First-principles data

SrMgS₂O₈ [R3̄] was studied in DFT-PBEsol, where its bulk modulus equals 60 GPa.
Within DFT-PBEsol, YZn2GaAl [Imm2] is found to have an energy of formation of -0.46 eV/atom.
Within OFR2, NbPt₃ [P6₃/mmc] is found to have a density of states within about 0.2 eV of the Fermi level of 0.624 states/eV per atom.
Within rVV10, ZrW2S5Se [Cm] is found to have a lowest optical phonon at the zone centre (negative if imaginary) of 51.43 cm⁻¹.
Within r2SCAN+D3(BJ), Ga3InS6 [R3] (remark: doubtful) is found to have a mean electronic relative permittivity of 8.979 and a long-wavelength refractive index (mean over directions) of 2.997.
Within PET-OMat-S (machine-learned potential), Pt₆In₂N [Fm3̄m] is found to have an energy of formation of 0.04 eV/atom.
Within DFT-PBEsol, Si₂GeC [Cm] is found to have a volume of 15.7 Å³/atom.
Ga₄Al₃P₃Sb₄ [R3m] (+4.5% shear, axes [0001] and [11̄00]) was studied in HISS, where its calculated band gap equals 0.49 eV.
Within DFT (r2SCAN), TaWMoC3 [R3] is found to have a volume of 10.7 Å³/atom.
Ir3Ga [P4/mmm] was studied in vdW-DF-cx, where its energy of formation equals -0.11 eV/atom.
Within hybrid DFT (HSE06), PdNiGaAl [P4mm] is found to have a bulk modulus of 165 GPa.
Within hybrid DFT (HSE06), RuGe₂ [I4/mcm] is found to have a bulk modulus of 180 GPa.
hexagonal TaSi₂ was studied in SCAN+rVV10, where its density of states within about 0.2 eV of the Fermi level equals 0.337 states/eV per atom.
ordered In₀.₅Ga₀.₅P₀.₂₅Sb₀.₇₅ [P3m1] (uniaxial strain ∥ [0001]: -1.6%) was studied in DFT-PBEsol, where its volume equals 29.1 Å³/atom.
MnPd2Pb [Fm-3m] was studied in r2SCAN+rVV10, where its net moment equals 1.11 μB/atom.
ordered CsNaSe₀.₅Te₀.₅ [P4mm] was studied in DFT (LDA), where its energy of formation equals -1.11 eV/atom.